Calculated properties

isolated slab with 5 metal-atom layers built from bulk P21/c ZrO2 in the (111) orientation, with 5 H2O taken up on each face per 49 Å² cell by one-shot HSE06 on r2SCAN+rVV10 orbitals and geometries (remark: not checked against measurements; some molecules are loosely bound and turn easily; sensitive to the arrangement of H) => IE shift vs. bare film (from bulk E_v, avg. of both faces) -1.70 eV
a free-standing (100) film of 6 cation layers cut from monoclinic (P21/c) Hf0.5Zr0.5O2, Hf and Zr in alternate planes, with 2 H2O taken up on each face per 27 Å² cell by one-shot HSE06 on r2SCAN+rVV10 orbitals and geometries (remark: not checked against measurements; sensitive to the arrangement of H) => IE shift vs. bare film (from bulk E_v, avg. of both faces) -1.07 eV
isolated slab with 8 metal-atom layers built from bulk P21/c HfO2 in the (011) orientation, with 1 HCl taken up on each face per 37 Å² cell by one-shot HSE06 on r2SCAN+rVV10 orbitals and geometries (remark: not checked against measurements; sensitive to the arrangement of H) => IE shift vs. bare film (from bulk E_v, avg. of both faces) 1.61 eV
unsupported (001) thin film of β-phase (C2/m) Ga2O3 with a thickness of 6 cation layers, indexed on a 12.2 × 3.0 × 5.8 Å cell, 2×1 cell, with 2 H2O taken up on each face per 37 Å² cell by one-shot HSE06 on r2SCAN+rVV10 orbitals and geometries (remark: not checked against measurements; sensitive to the arrangement of H) => IE shift vs. bare film (from bulk E_v, avg. of both faces) -2.65 eV
6-cation-layer rutile (P42/mnm) TiO2(101) slab in vacuum, 2×1 cell, with 3 H2O taken up on each face per 50 Å² cell by one-shot HSE06 on r2SCAN+rVV10 orbitals and geometries (remark: not checked against measurements; sensitive to the arrangement of H) => IE shift vs. bare film (from bulk E_v, avg. of both faces) -0.69 eV
(10-10) slab in vacuum with 6 cation layers cleaved from bulk wurtzite AlN (space group P6_3mc), 2×1 cell, with 3 HF taken up on each face per 31 Å² cell by one-shot HSE06 on r2SCAN+rVV10 orbitals and geometries (remark: not checked against measurements; some molecules are loosely bound and turn easily; sensitive to the arrangement of H) => IE shift vs. bare film (from bulk E_v, avg. of both faces) 2.26 eV